When a lone Ru adatom on the Mn-alloyed Cu(100) surface, with Mn in 25% of top-layer sites is calculated with transition-state theory on r²SCAN+rVV10 with PBEsol's prefactor (remark: not checked against measurements; functionals disagree on its spin; the added element's arrangement is assumed), the rate per path of hopping in the easiest direction (25 °C) is 190 s⁻¹, the rate per path of hopping in the easiest direction (100 °C) is 22000 s⁻¹, the rate per path of hopping in the easiest direction (250 °C) is 5e+06 s⁻¹ and the rate per path of hopping in the easiest direction (400 °C) is 1e+08 s⁻¹. We ran transition-state theory on RPBE with r²SCAN+rVV10's prefactor on a lone Mo adatom on the Ti-alloyed Ru(0001) surface, with Ti in 25% of top-layer sites (remark: not checked against measurements; the added element's arrangement is assumed) and found that its rate per path of hopping in the easiest direction (25 °C) is 3.3e-13 s⁻¹, its rate per path of hopping in the easiest direction (100 °C) is 3.6e-08 s⁻¹, its rate per path of hopping in the easiest direction (250 °C) is 0.020 s⁻¹ and its rate per path of hopping in the easiest direction (400 °C) is 31 s⁻¹. We ran transition-state theory on RPBE with r²SCAN+rVV10's prefactor on a lone Ru adatom on the In-alloyed Ta(110) surface, with In in 25% of top-layer sites (remark: not checked against measurements; the added element's arrangement is assumed) and found that its rate per path of hopping in the easiest direction (25 °C) is 1.2e-16 s⁻¹, its rate per path of hopping in the easiest direction (100 °C) is 6.2e-11 s⁻¹, its rate per path of hopping in the easiest direction (250 °C) is 0.00020 s⁻¹ and its rate per path of hopping in the easiest direction (400 °C) is 0.78 s⁻¹. We ran transition-state theory on r²SCAN+rVV10 with PBEsol's prefactor on a single Ru adatom on Ir(1 ML, pseudomorphic)/Rh(111) (remark: not checked against measurements; the program warned about an electronic state; functionals disagree on its spin; the slab's magnetism may be an artefact; the added element's arrangement is assumed) and found that its rate per path of hopping in the easiest direction (25 °C) is 3.9e+08 s⁻¹, its rate per path of hopping in the easiest direction (100 °C) is 2.4e+09 s⁻¹, its rate per path of hopping in the easiest direction (250 °C) is 2e+10 s⁻¹ and its rate per path of hopping in the easiest direction (400 °C) is 6.2e+10 s⁻¹.